According to SG4, Ti₅Pd [Cmmm] (remark: doubtful: it includes the strain energy of another functional's geometry) has an E_f of -0.18 eV atom⁻¹.

At the DFT (r2SCAN) level, Mg₄GaSn₅ [P4/mmm] shows an E_f of -0.01 eV atom⁻¹.